Calculated properties

r2SCAN predicts that the H_O defect in B-Ta2O5 (on the 8f site with 2 Ta neighbours at a mean 1.92 Å) has a distance from the H atom to its nearest neighbour, Ta (charge 0) of 1.89 Å and a displacement of the H atom from the lattice site (charge 0) of 0.07 Å.